Calculated properties

| Formula | Space group | Case | Functional | Volume [Å³/atom] |
|---|---|---|---|---|
| TiSiC₂ | R3m, No. 160 | -1% (0001) biaxial strain | DFT-PBEsol | 11.5 |
| CsK3F4 | Pm-3m | - | DFT-PBEsol | 21.2 |